Calculated properties

RPBE//r2SCAN+rVV10 gives the etch step (*O)3SiF + HF(g) + H2O(g) → (*O)2SiF2 + *OH + H2O(g) (HF breaking the Si-O back bond, with H2O as the proton's relay; biaxially strained by -2%) on single-silanol-terminated (101) surface of α-cristobalite SiO2 with a hydroxyl density of 4.9 nm⁻² (simulation cell of 1.57 nm²) (remark: not checked against measurements) a co-adsorption energy of both molecules before reaction (negative if bound) of -0.71 eV, a reaction energy (from the separated reactants to the separated products) of 0.56 eV, a reaction energy (from the separated reactants to the separated products, at the best site found) of -0.07 eV and a reaction energy (from the separated reactants to the adsorbed products, before desorption) of 0.23 eV.